Compound & System & Method & Remark & Electric quadrupole coupling constant C_Q of the O-17 nucleus [MHz] \\
\hline
amorphous-phase InGaZnO$_4$ & O atom (bonded to 2 In and 1 Ga; to 2 In, 1 Ga and 1 Zn without the defect; 2.73 Å from the defect) at an O vacancy (charge +2; the missing O was bonded to 2 In, 1 Ga and 1 Zn; nearest metals In at 2.3 Å, Zn at 2.4 Å, In at 2.5 Å, Ga at 2.8 Å and Zn at 3.3 Å) & HSE06 on r²SCAN geometries & such values missed their lab check; a learned potential made the glass & 3.29 \\